Computed values

monoclinic ordered AlAs0.75Sb0.25 (Cm)
functional: HSE06
calculated largest gap near E_F: 1.820 eV
calculated HOMO-LUMO gap: 1.820 eV

Sr6Cu5AgZn6 (P-6)
functional: HSE12s
density of states within about 0.4 eV of the Fermi energy: 0.511 states/eV per atom

β-potassium tetrahydridoborate(001), 16.3 Å film
functional: LDA
ionization energy: 6.69 eV

orthorhombic PtRu2Co4Nb5 (Imm2)
functional: LDA
remark: doubtful: it includes the strain energy of another functional's geometry
heat of formation: -0.21 eV atom⁻¹

MgTeO4 (P2/c)
functional: PBEsol
volume: 11.1 Å3/atom

trigonal Zr3HfS7Se (P3m1), Sc-for-Zr substitution (site 1 of 3), 1 in 9
functional: PET-OMat-S+D3(BJ) (machine-learned potential)
ΔE_sub: 0.52 eV

cubic SnCuAg(110) (F-43m), 6.4 Å film
functional: HSE12s
remark: doubtful: it includes the strain energy of another functional's geometry
specific surface energy: 0.77 J/m^2

tetragonal NbTa3Hf3C7 (I4mm)
functional: PET-MAD-S 1.6 (machine-learned potential)
G_VRH: 161.0 GPa
Hill Young's modulus E_H: 395.7 GPa
stiffness matrix element C11: 455.6 GPa
stiffness matrix element C12: 202.6 GPa
stiffness matrix element C13: 74.54 GPa
stiffness matrix element C33: 574.7 GPa

monoclinic Zr2Mg(10-11) (C2/m), 5.5 Å film
functional: HSE06
remark: doubtful: it includes the strain energy of another functional's geometry
specific surface energy: 1.42 J/m^2

cubic ordered Sr0.25Ca0.75O (Pm-3m), Bi-for-Sr substitution, 1 in 4
functional: LDA
remark: doubtful: the moment doesn't fit the electron count, so bands are partly filled on this k-mesh
M_tot per cell: 0.778 Bohr magnetons
largest local magnetic moment (spin contribution): 0.020 Bohr magnetons

delafossite AgAlO2 (R-3m), Au substituting for Ag, 1 in 7
functional: HSE06
remark: doubtful: it includes the strain energy of another functional's geometry
ΔE_sub: 0.15 eV

rhombohedral PbLa3C (R-3m)
functional: r²SCAN
lattice constant a: 7.411 Å
cell length c: 9.075 Å

tetragonal Co3Fe4(100) (I4/mmm), 5.6 Å film
functional: r²SCAN
density of states within about 0.2 eV of the Fermi energy: 0.647 states/eV per atom
spin polarization P close to the Fermi level: -59.02 %
largest local magnetic moment (spin contribution): 3.254 Bohr magnetons

monoclinic BaSbAs(010) (P21/m), 4.3 Å film
functional: PET-MAD-S 1.6 (machine-learned potential)
specific surface energy: 0.48 J/m^2

orthorhombic MgCaSrP2(010) (Cmc21), 8.2 Å film
functional: PBEsol
specific surface energy: 0.90 J/m^2

orthorhombic CuPtMn2 (F222)
functional: optB86b-vdW
remark: not the ground state
density of states within about 0.4 eV of the Fermi energy: 0.752 states/eV per atom
spin polarization P close to the Fermi level: -23.58 %
largest local magnetic moment (spin contribution): 3.587 Bohr magnetons

tetragonal Sn3IrCa(100) (I4mm), 4.7 Å film
functional: MVS
work function Φ: 4.17 eV

orthorhombic AlRbS2 (Ama2)
functional: N12
remark: doubtful
hole eff. mass (directional harmonic avg.): 2.756 m0

La2AgCu (Pmc21)
functional: HSE06
density of states within about 0.2 eV of the Fermi energy: 0.516 states/eV per atom

Cd2Sc3Ag (P4/mmm)
functional: PBEsol
stiffness matrix element C33: 99.40 GPa
stiffness matrix element C44: 58.99 GPa
Poisson's ratio (Voigt–Reuss–Hill average): 0.303
longitudinal sound velocity v_l (polycrystalline): 4.534 km/s
polycrystalline transverse sound velocity: 2.410 km/s
Debye temperature (elastic): 292.7 K

orthorhombic calcium dioxide(001) (Immm), 9.1 Å film
functional: r²SCAN
specific surface energy: 0.84 J/m^2

CoRuNb, (11-20) surface slab, about 8 Å thick, with Cu for the outermost Co
functional: optPBE-vdW
density of states within about 0.2 eV of the Fermi energy: 0.864 states/eV per atom

CaNi4Ge6 (I-42m), (100) surface, 9.4 Å film
functional: TM
work function Φ: 4.42 eV

chalcopyrite CuInS2 (I-42d), Cr substituting for In, 1 in 8
functional: HSE06
ΔE_sub: 0.62 eV